First-principles data

Crystal	Symmetry	System	Functional	Result
CdBeTe$_{2}$	#122	temperature: 300	Boltzmann equation in the hybrid HSE06	mean lattice thermal conductivity in HSE06 at 300 K 7.1 W/(m K); lattice thermal conductivity in its worst direction at 300 K by the Boltzmann equation in HSE06 6.47 W/(m K); ratio of the best direction's lattice thermal conductivity to the worst's at 300 K by the Boltzmann equation in HSE06 1.15; mean width of the phonons, as a share of their frequency, at 300 K by the Boltzmann equation in HSE06 0.80 %; share of the lattice thermal conductivity that is tunnelling between modes at 300 K by the Boltzmann equation in HSE06 1.00 %
Hf$_{2}$TaB$_{6}$	#191	-	r2SCAN	calculated band gap 0.00 eV
Zn$_{2}$GeS$_{4}$	#121	bands: hse06, direction: fastest, kelvin: 300, field: 100, length: 50	ensemble Monte Carlo (on r2SCAN's valleys corrected by HSE06)	mean velocity of electrons over their first 50 nm at 100 kV/cm 1.18 10⁷ cm/s; electron mobility along the field by Monte Carlo 250 cm²/(V s)
Bi$_{3}$InSe$_{6}$	#160	-	r2SCAN with spin-orbit coupling	spin splitting at the conduction edge in r2SCAN 147 meV; linear coefficient of the conduction edge's spin splitting in r2SCAN 2.36 eV Å; share of Rashba's pattern in the conduction edge's spins in r2SCAN 100 %; share of the conduction edge's spins on one axis in r2SCAN 50 %; overall share of the conduction edge's spins on one axis in r2SCAN 50 %; valley splitting of the valence edge in r2SCAN 0.000 meV